{"compound": "polar orthorhombic HfO2", "system": "interstitial Br diffusion, -1 charge state", "method": "r2SCAN", "remark": "In r2SCAN a form with the displaced host atom further from the guest, or the host further rearranged, lies up to 0.3 eV below the lowest compact form; this method missed its lab check", "Em along [0 0 1] [eV]": 1.09}
{"compound": "Al2O3", "space_group": "C2/m", "system": "Ga migration by the vacancy mechanism, θ-phase, on Al's site, paired with a vacancy of Al, charge -3", "method": "HSE06", "Em along [0 1 0] [eV]": 2.67, "highest solute-jump saddle-point energy Esp [eV]": 2.67}
{"compound": "tetragonal SnO", "system": "interstitial Ag diffusion, +1 charge state", "method": "r2SCAN", "remark": "this method missed its lab check", "Em in the (0 0 1) plane [eV]": 0.41}
{"compound": "fluorite-type CaF2", "system": "interstitial Ni diffusion, neutral", "method": "HSE06", "remark": "this method missed its lab check", "energy barrier for migration in three dimensions [eV]": 0.66}
{"compound": "Sr2PdZrO6", "space_group": "P21/c", "system": "Sr migration by the vacancy mechanism, charge: 2, path: the easiest", "method": "r2SCAN on a learned potential's paths", "migration energy [eV]": 3.29}
{"compound": "GaSb", "system": "Br migration by the interstitial mechanism, zinc-blende, charge -1", "method": "HSE06", "remark": "In r2SCAN, at the highest saddle, a mostly filled level lies 0.26 eV above the host's conduction edge, so with that method's gap the defect may not hold this charge there; not checked against measurements", "energy barrier for migration in three dimensions [eV]": 0.83}
{"compound": "4H-SiC", "space_group": "#186", "system": "interstitial Sn diffusion, neutral", "method": "r2SCAN", "remark": "r2SCAN's barrier changed by +0.55 eV from the smaller supercell to the larger, so it may not be converged in the cell's size", "Em in the (0 0 1) plane [eV]": 2.79, "upper bound on the 3D migration barrier [eV]": 3.07}
{"compound": "orthorhombic Si2N2O", "space_group": "#36", "system": "interstitial S diffusion, -2 charge state", "method": "r2SCAN", "Em along [0 0 1] [eV]": 0.98, "upper-bound migration energy Em parallel to the (1 0 0) plane [eV]": 3.37}
{"compound": "Ruddlesden-Popper ZrBa2S4", "system": "S diffusion via vacancies, ion charge: -2, path: the easiest", "method": "r2SCAN+rVV10 on a learned potential's paths", "migration energy [eV]": 0.68}
{"compound": "zinc-blende ZnTe", "system": "interstitial S diffusion, -2 charge state", "method": "RPA+ on HSE06's orbitals", "remark": "this method missed its lab check", "energy barrier for migration in three dimensions [eV]": 0.95}
{"compound": "Si", "system": "N migration by the vacancy mechanism, diamond-cubic, on Si's site, paired with a vacancy of Si, charge 0, unpaired electrons: 1", "method": "r2SCAN", "remark": "The program warned of excitonic_instability at the lowest form or on the highest hop, so an electronic state may not be the lowest; this method missed its lab check", "energy barrier for migration in three dimensions [eV]": 3.08}
{"compound": "anatase TiO2", "space_group": "#141", "system": "interstitial Hf diffusion, +4 charge state", "method": "HSE06", "3D migration energy barrier Em [eV]": 2.11}
{"compound": "β-Mn-type Al2Mo3C", "system": "Al diffusion via vacancies, path: the easiest", "method": "r2SCAN on a learned potential's paths", "migration energy [eV]": 0.09}
{"compound": "Y3Al5O12", "system": "Fe migration by the interstitial mechanism, garnet, charge +3, unpaired electrons: 5", "method": "RPA+ on r2SCAN's orbitals", "remark": "this method missed its lab check", "energy barrier for migration in three dimensions [eV]": 0.93}
{"compound": "zinc-blende BN", "system": "interstitial Fe diffusion, neutral, unpaired electrons: 2", "method": "CCSD(T) embedded in RPA+", "remark": "this method missed its lab check", "energy barrier for migration in three dimensions [eV]": 1.03}
{"compound": "InGaAs2", "space_group": "P-4m2", "system": "Te migration by the vacancy mechanism, ordered zinc-blende, on As's site, paired with a vacancy of As, charge +2", "method": "r2SCAN", "remark": "The guest and the vacancy have formal charges of one sign, so they may repel, and be kept together only by the definition; In r2SCAN, at the highest saddle, a mostly filled level lies 0.22 eV above the host's conduction edge, so with that method's gap the defect may not hold this charge there", "Em in the (0 0 1) plane [eV]": 2.53, "upper bound on the 3D migration barrier [eV]": 2.72}
{"compound": "α-quartz SiO2", "space_group": "#154", "system": "interstitial Hf diffusion, +2 charge state", "method": "r2SCAN", "remark": "The lowest form's or the saddle's largest moves, in the smaller cell and then in HSE06, add up to over 0.8 Å, so HSE06's value is less sure; At the highest saddle the closed shell isn't the lowest electronic state", "Em along [0 0 1] [eV]": 1.51, "upper bound on the 3D migration barrier [eV]": 2.45}
{"compound": "C", "system": "Fe migration by the interstitial mechanism, diamond-cubic, charge 0, unpaired electrons: 2", "method": "RPA+ on HSE06's orbitals", "energy barrier for migration in three dimensions [eV]": 0.89}
{"compound": "MgO", "space_group": "Fm-3m", "system": "Cd migration by the vacancy mechanism, rock-salt, on Mg's site, paired with a vacancy of Mg, charge -2", "method": "HSE06", "3D migration energy barrier Em [eV]": 2.02, "highest solute-jump saddle-point energy Esp [eV]": 1.50}
{"compound": "hexagonal WSi2", "space_group": "P6222", "system": "Si migration by the vacancy mechanism, path: the easiest", "method": "r2SCAN on a learned potential's paths", "migration energy [eV]": 0.47}
{"compound": "Y3SbO7", "space_group": "#63", "system": "Y diffusion via vacancies, ion charge: 3, path: the easiest", "method": "r2SCAN on a learned potential's paths", "migration energy [eV]": 2.64}
{"compound": "bixbyite In2O3", "system": "In diffusion via vacancies, -3 charge state", "method": "HSE06", "remark": "not checked against measurements", "energy barrier of the shortest elementary jump (3.36 Å) [eV]": 2.23}
{"compound": "hexagonal La2O3", "space_group": "#164", "system": "interstitial Cl diffusion, -1 charge state", "method": "HSE06", "remark": "In r2SCAN a form with the displaced host atom further from the guest, or the host further rearranged, lies up to 0.4 eV below the lowest compact form", "Em in the (0 0 1) plane [eV]": 0.85}
{"compound": "zinc-blende ZnSe", "system": "interstitial W diffusion, +3 charge state, unpaired electrons: 3", "method": "r2SCAN", "remark": "this method missed its lab check", "energy barrier for migration in three dimensions [eV]": 1.39}
{"compound": "monoclinic ZrO2", "system": "interstitial Fe diffusion, neutral, unpaired electrons: 2", "method": "RPA+ on r2SCAN's orbitals", "remark": "this method missed its lab check", "Em in the (1 0 0) plane [eV]": 2.34}
{"compound": "fcc Ir", "space_group": "#225", "system": "vacancy-assisted diffusion of substitutional Si on Ir sites", "method": "r2SCAN", "3D migration energy barrier Em [eV]": 1.70, "highest solute-jump saddle-point energy Esp [eV]": 0.08, "activation energy for diffusion (Ea) [eV]": 3.12, "formation energy of a vacancy [eV]": 1.58, "solute-vacancy binding energy (positive when binding is favorable) [eV]": 0.16}
{"compound": "cuprite Cu2O", "space_group": "#224", "system": "interstitial Ni diffusion, neutral", "method": "HSE06", "remark": "At the highest saddle the closed shell isn't the lowest electronic state", "3D migration energy barrier Em [eV]": 0.75}
{"compound": "Si3N4", "system": "S migration by the interstitial mechanism, β-phase, charge 0", "method": "HSE06", "remark": "this method missed its lab check", "Em along [0 0 1] [eV]": 0.83}
{"compound": "AlAs", "system": "C migration by the interstitial mechanism, zinc-blende, charge 0, unpaired electrons: 2", "method": "RPA+ on HSE06's orbitals", "remark": "The search reached its limit of time before it had tried every likely hop, so a lower path is likelier than usual; If the spin changes on the way, to 0 unpaired electrons, the barrier in r2SCAN could be as low as 0.93 eV; If the spin changes on the way, to 0 unpaired electrons, the barrier in HSE06 could be as low as 0.80 eV", "energy barrier for migration in three dimensions [eV]": 1.48}
{"compound": "ZnO", "space_group": "P63mc", "system": "As migration by the interstitial mechanism, wurtzite, charge +3", "method": "HSE06", "remark": "In r2SCAN a form with the displaced host atom further from the guest, or the host further rearranged, lies up to 0.4 eV below the lowest compact form", "Em in the (0 0 1) plane [eV]": 1.05}
{"compound": "LaAlO3", "space_group": "R-3c", "system": "Sb migration by the interstitial mechanism, rhombohedral, charge +3", "method": "r2SCAN", "3D migration energy barrier Em [eV]": 1.70}
{"compound": "wurtzite AlN", "space_group": "#186", "system": "interstitial Ga diffusion, +3 charge state", "method": "r2SCAN", "Em in the (0 0 1) plane [eV]": 1.39, "upper bound on the 3D migration barrier [eV]": 1.91}